First-principles data

1. LaSb2As3 (space group Amm2), under +1.5% of biaxial strain in the (10-10) plane (on the ordered crystal's own axes): PBE a-axis lattice constant 10.87 Å, b-axis lattice constant 4.231 Å, unit-cell edge length c 7.109 Å
2. Ti2PbBiO6 (space group R3): rVV10 density of states N(E) averaged over approximately E<sub>F</sub> ± 0.2 eV 0.329 states/eV per atom
3. CoIrNi2Si4 (space group P21/m): PBEsol (remark: doubtful: it includes the strain energy of another functional's geometry) formation energy -0.6 eV/atom
4. hcp rhenium, neutral lattice vacancy, 48-atom cell: r²SCAN density of states N(E) averaged over approximately E<sub>F</sub> ± 0.4 eV 0.830 states/eV per atom
5. WMoC (space group Pnc2, no. 30): PBE density of states N(E) averaged over approximately E<sub>F</sub> ± 0.4 eV 0.534 states/eV per atom
6. GaAlO<sub>3</sub> (space group R32, no. 155), neutral fluorine in an interstitial position, 40-atom cell, from the pure elements: PBEsol ΔE<sub>f</sub> 2.7 eV
7. titanium dioxide (TiO<sub>2</sub>) (space group P4<sub>2</sub>/nmc, no. 137): HSE06 calculated E<sub>gap</sub> 4.0 eV [lab value: TiO2 (anatase, I41/amd): band gap = 3.2 eV (bulk value)]
8. Hf2Sn3S5Se5 (space group P3m1): PET-OMat-S+D3(BJ) (machine-learned potential) formation energy -0.9 eV/atom
9. ordered W<sub>0.5</sub>Mo<sub>0.5</sub>S<sub>2</sub> (space group P-3m1, no. 164), neutral antisite molybdenum on the tungsten sublattice, 48-atom cell, from the pure elements: PBE+D3(BJ) ΔE<sub>f</sub> -0.2 eV
10. MnReNi<sub>4</sub>In<sub>2</sub> (space group P4/mmm, no. 123): r²SCAN calculated E<sub>gap</sub> 0.0 eV
11. BaScO<sub>2</sub>I (space group C2/c, no. 15), sulfur-on-iodine substitution, 1 in 6: PBEsol net magnetic moment of the simulation cell (spin only) 1 Bohr magnetons
12. scandium monosulfide (ScS), slab model of the (110) surface, about 9 Å thick, with La for the outermost Sc: LDA density of states N(E) averaged over approximately E<sub>F</sub> ± 0.2 eV 0.723 states/eV per atom
13. HfSiC<sub>2</sub> (space group R3m, no. 160), neutral silicon interstitial, 28-atom cell, from the pure elements: MACE-MPA-0 (machine-learned potential) ΔE<sub>f</sub> -2.1 eV
14. GeSi<sub>2</sub>N<sub>4</sub>(010) surface (space group P2<sub>1</sub>/m, no. 11), 5.9 Å film: revPBE+D3 CBM depth below vacuum 4.3 eV
15. manganese metastannate (MnSnO<sub>3</sub>) (space group R3c, no. 161): PET-OMat-S (machine-learned potential) (remark: not the ground state) K<sub>0</sub> 152 GPa [lab value: MnSnO3 (perovskite, Pnma): bulk modulus = 196 GPa (high-pressure phase, extrapolated to zero pressure, diamond-anvil powder XRD)]
16. In5NAs4 (space group Cm): r²SCAN density of states N(E) averaged over approximately E<sub>F</sub> ± 0.4 eV 0.071 states/eV per atom
17. ZrSSe (space group P6<sub>3</sub>mc, no. 186), neutral antisite selenium on the zirconium sublattice, 24-atom cell: GFN1-xTB (tight binding) (remark: doubtful: it relaxed to a cell whose proportions differ from the given one's by over 8%) density of states N(E) averaged over approximately E<sub>F</sub> ± 0.4 eV 0.460 states/eV per atom
18. cadmium telluride (CdTe), (110) facet, 16.1 Å film: GLLB-SC calculated E<sub>gap</sub> 2.1 eV [lab value: bulk CdTe (F-43m): band gap = 1.47 eV (300 K)]
19. LiAl3 (space group I4/mmm): PBE V/N 16 Å³ per atom
20. rutile rhodium dioxide, aluminum-on-rhodium substitution, 1 in 8: optB86b-vdW (remark: doubtful: it includes the strain energy of another functional's geometry) substitutional energy -5.2 eV
21. Hf2Mo2C3 (space group R3m), W substituting for Mo (3-fold site), 1 in 8: MACE-MPA-0 (machine-learned potential) substitutional energy 0.1 eV
22. TaSTe(001) surface (space group I-4m2, no. 119), 5.2 Å film: r²SCAN WF 4.8 eV
23. ordered SnS<sub>1.75</sub>Se<sub>0.25</sub> (space group P3m1, no. 156), arsenic-on-sulfur substitution (site 7 of 7), 1 in 21: LDA calculated largest eigenvalue gap in the neighborhood of the Fermi level 0.277 eV, calculated energy of the lowest unoccupied state relative to the highest occupied state 0.000 eV
24. ordered Zr<sub>0.75</sub>Hf<sub>0.25</sub>Se<sub>2</sub> (space group Pmm2, no. 25): PET-OMat-S+D3(BJ) (machine-learned potential) V/N 26 Å³ per atom